Simulation summary

Calculations on the gas-phase dissociation 1,2,4,5-C6H2F4⁻ → C6H2F3 (SMILES Fc1[c]cc(F)c(F)c1) + F⁻ (parent molecule: 1,2,4,5-tetrafluorobenzene) with ωB97M-V//ωB97X-D3(BJ) (remark: not checked against measurements; the ion is at best metastable) yield a dissociation energy at 0 K of 1.87 eV.
Calculations on S on Ge's site in zinc-blende GeSi in F-43m (ordered model, charge +1, 1 unpaired electron, no free-carrier scattering, 1e20 defects/cm³) with r2SCAN + T-matrix and Boltzmann transport (remark: this method missed its lab check on dopants that give free carriers; leaves out scattering by the defect's spin or reorientation; rough, as its electronic state depends on the k-points; the real, disordered material conducts heat much less well; its structure depends on the supercell's size) yield a lattice thermal conductivity at 300 K (with only the defect's mass change) of 96.1 W/(m K) and a lattice thermal conductivity at 300 K (with only the defect's force-constant change) of 45.7 W/(m K).